{"formula": "In8Se (110)", "sg": "I4/mmm", "case": "16.0 Å thick film", "xc": "r2SCAN+SOC", "work function [eV]": 3.75}
{"formula": "CrCo3", "case": "(0001) film, about 8 Å thick", "xc": "r2SCAN", "remark": "doubtful: the cells may be in different spin or electronic states, so their differences needn't come from the stated change", "work function [eV]": 5.06}
{"formula": "Sc2Fe3Si (10-10)", "sg": "P63/mmc", "case": "8.5 Å thick film", "xc": "r2SCAN", "remark": "doubtful", "work function [eV]": 3.61}
{"formula": "Ta2WSi2 (100)", "sg": "P4/mbm", "case": "13.1 Å thick film", "xc": "r2SCAN", "work function [eV]": 4.52}
{"formula": "Ba3Pd3Cu", "case": "(001)-oriented film, with a thickness of about 15 Å, orientation given in the ordered crystal's own axes", "xc": "MS0", "work function [eV]": 2.44}
{"formula": "W2Pt3Pd (110)", "sg": "Pmm2", "case": "6.8 Å thick film", "xc": "r2SCAN", "work function [eV]": 5.22}
{"formula": "CoAuSn4", "case": "(10-10)-oriented film, approximately 8 Å thick, {211} in cubic notation", "xc": "PBEsol", "work function [eV]": 4.41}
{"formula": "Au3Ag (100)", "sg": "I4/mmm", "case": "6.1 Å thick film", "xc": "r2SCAN+SOC", "work function [eV]": 4.90}
{"formula": "Fe2Pt", "case": "(001)-oriented film, with a thickness of about 11 Å", "xc": "PBEsol", "work function [eV]": 4.95}
{"formula": "Sc2Bi2Sb2Te9", "case": "Sb(Te)^× center (site 8 of 9) in a sheet, simulation box of 30 atoms", "xc": "MS1", "remark": "doubtful", "work function [eV]": 5.24}
{"formula": "Pd2CuIn (11-20)", "sg": "P3m1", "case": "4.4 Å thick film", "xc": "HISS", "work function [eV]": 4.34}
{"formula": "TaRu5 (10-10)", "sg": "P-62m", "case": "8.2 Å thick film", "xc": "PBEsol", "work function [eV]": 4.61}